{"formula": "Sc5ZrP6", "sg": "C2/m", "case": "(010) surface, 11.1 Å film", "xc": "r²SCAN", "surface energy σ [J/m^2]": 1.62}
{"formula": "Ta2W", "sg": "I4/mmm", "case": "(001) surface, 9.8 Å film", "xc": "WC", "remark": "doubtful: it includes the strain energy of another functional's geometry", "surface energy σ [J/m^2]": 2.96}
{"formula": "(110) CoCu₃Al₄ surface", "sg": "P4/mmm", "case": "10.3 Å thick film", "xc": "r²SCAN", "surface energy σ [J/m^2]": 1.34}
{"formula": "(100) Ti₄VIr₃ surface", "sg": "I4/mmm", "case": "8.7 Å thick film", "xc": "r²SCAN", "surface energy σ [J/m^2]": 2.19}
{"formula": "(001) ScFe₄Si₂ surface", "sg": "P4₂/mnm", "case": "5.6 Å thick film", "xc": "HSE", "remark": "doubtful: it includes the strain energy of another functional's geometry", "surface energy σ [J/m^2]": 1.65}
{"formula": "Ga2Al3", "sg": "R-3m", "case": "(10-11) surface, 7.5 Å film", "xc": "HSE", "remark": "doubtful: it includes the strain energy of another functional's geometry", "surface energy σ [J/m^2]": 0.71}
{"formula": "(100) SrPdAl₃ surface", "sg": "I4mm", "case": "10.8 Å thick film", "xc": "r²SCAN+rVV10", "surface energy σ [J/m^2]": 1.24}
{"formula": "(100) Hg₄ZnSe₂Te₃ surface", "sg": "Imm2", "case": "8.9 Å thick film", "xc": "r²SCAN+D3(BJ)", "remark": "doubtful: it includes the strain energy of another functional's geometry", "surface energy σ [J/m^2]": 0.27}
{"formula": "(112̄0) LaRu surface", "sg": "P6₃/mmc", "case": "9.7 Å thick film", "xc": "r²SCAN", "surface energy σ [J/m^2]": 1.08}
{"formula": "(001) FeB-type ZrGe surface", "case": "8.1 Å thick film", "xc": "PET-MAD-S 1.6 (machine-learned potential)", "surface energy σ [J/m^2]": 1.38}
{"formula": "(001) V₁₁Mo surface", "sg": "Immm", "case": "6.3 Å thick film", "xc": "GGA-PBEsol", "surface energy σ [J/m^2]": 2.82}
{"formula": "(100) NbNiSi₂ surface", "sg": "P4/nmm", "case": "3.5 Å thick film", "xc": "GGA-PBEsol", "surface energy σ [J/m^2]": 2.36}
{"formula": "(110) Ca₂YAg surface", "sg": "P4mm", "case": "5.2 Å thick film", "xc": "GGA-PBEsol", "surface energy σ [J/m^2]": 0.68}
{"formula": "(110) IrAu₈ surface", "sg": "I4/mmm", "case": "18.2 Å thick film", "xc": "PET-MAD-S 1.6 (machine-learned potential)", "surface energy σ [J/m^2]": 1.14}
{"formula": "(101̄0) Sr₂Pt₃Zn₆ surface", "sg": "P6̄2m", "case": "20.0 Å thick film", "xc": "HSE", "remark": "doubtful: it includes the strain energy of another functional's geometry", "surface energy σ [J/m^2]": 0.88}
{"formula": "(100) MgAuZn₂ surface", "sg": "I4/mmm", "case": "4.0 Å thick film", "xc": "HISS+SOC", "remark": "doubtful: it includes the strain energy of another functional's geometry", "surface energy σ [J/m^2]": 0.95}
{"formula": "CsPbBiCl6", "sg": "P312", "case": "(11-20) surface, 11.0 Å film", "xc": "GGA-PBEsol", "surface energy σ [J/m^2]": 0.16}
{"formula": "(001) K₂UO₄ surface", "sg": "I4/mmm", "case": "19.8 Å thick film", "xc": "HSE", "surface energy σ [J/m^2]": 0.19}
{"formula": "(110) Ti₂NbCN₂ surface", "sg": "I4mm", "case": "10.7 Å thick film", "xc": "GGA-PBEsol", "surface energy σ [J/m^2]": 1.61}
{"formula": "La3CSb", "sg": "P63/mmc", "case": "(10-10) surface, 6.0 Å film", "xc": "HSE", "remark": "doubtful: it includes the strain energy of another functional's geometry", "surface energy σ [J/m^2]": 0.54}
{"formula": "(112̄0) Zr₂ZnN surface", "sg": "R3̄m", "case": "6.5 Å thick film", "xc": "HSE", "remark": "doubtful: it includes the strain energy of another functional's geometry", "surface energy σ [J/m^2]": 1.94}
{"formula": "(101̄0) hR24-WB₃ surface", "case": "6.0 Å thick film", "xc": "HSE", "remark": "doubtful: it includes the strain energy of another functional's geometry", "surface energy σ [J/m^2]": 3.90}
{"formula": "Ti2ZnN", "sg": "Cmcm", "case": "(001) surface, 6.2 Å film", "xc": "DFT-LDA", "surface energy σ [J/m^2]": 2.31}
{"formula": "(100) MgSnP surface", "sg": "P4/nmm", "case": "13.1 Å thick film", "xc": "r²SCAN+SOC", "remark": "doubtful: it includes the strain energy of another functional's geometry", "surface energy σ [J/m^2]": 0.51}
{"formula": "(001) Mg₄In₅Ga surface", "sg": "P1̄", "case": "13.5 Å thick film", "xc": "r²SCAN", "surface energy σ [J/m^2]": 0.61}
{"formula": "(100) Zr₂AgAl₂ surface", "sg": "P4/mbm", "case": "6.6 Å thick film", "xc": "r²SCAN+SOC", "remark": "doubtful: it includes the strain energy of another functional's geometry", "surface energy σ [J/m^2]": 1.90}
{"formula": "(112̄0) CaLaPd₂As₂ surface", "sg": "P3̄m1", "case": "8.6 Å thick film", "xc": "PET-OMat-S (machine-learned potential)", "surface energy σ [J/m^2]": 1.03}
{"formula": "YInBi2", "sg": "P4/mmm", "case": "(110) surface, 8.8 Å film", "xc": "r²SCAN", "surface energy σ [J/m^2]": 0.48}
{"formula": "(112̄0) HgGaSbTe surface", "sg": "R3m", "case": "6.6 Å thick film", "xc": "PET-OMAD-S (machine-learned potential)", "surface energy σ [J/m^2]": 0.31}
{"formula": "(100) YRuSi surface", "sg": "P4/nmm", "case": "6.2 Å thick film", "xc": "HSE", "remark": "doubtful: it includes the strain energy of another functional's geometry", "surface energy σ [J/m^2]": 1.86}
{"formula": "(110) Ti₃Cu₂Ga surface", "sg": "P4/mmm", "case": "5.9 Å thick film", "xc": "HSE", "remark": "doubtful: it includes the strain energy of another functional's geometry", "surface energy σ [J/m^2]": 1.81}
{"formula": "PdPS", "sg": "P213", "case": "(001) surface, 14.5 Å film", "xc": "DFT-LDA", "remark": "doubtful: it includes the strain energy of another functional's geometry", "surface energy σ [J/m^2]": 0.66}